According to r2SCAN+rVV10, the antipolar Pbca phase of ZrO₂ with Yb substituted on 12.5% of the cation sites and 3.12% of the O sites vacant for charge compensation (stress-free, one quasi-random Zr28Yb4O62 cell) has an average AIM (Bader) charge of Yb of 2.22 e, an average AIM (Bader) charge of Zr of 2.68 e and an average AIM (Bader) charge of O of -1.35 e.